Ba8Sb3AsH4 (I4mm) by mBEEF (remark: doubtful: it includes the strain energy of another functional's geometry) => ΔH_mix relative to Ba2SbH (P4/nmm) and Ba2AsH (P4/nmm) 5.448 meV per atom